Computed values

Calculations on a neutral scandium-on-gallium antisite (Sc_Ga) in ScRu2Ga2 [P4/mbm] (periodic cell with 30 atoms) with EV93 yield a density of states N(E) averaged over approximately E_F ± 0.4 eV of 0.449 states/eV per atom.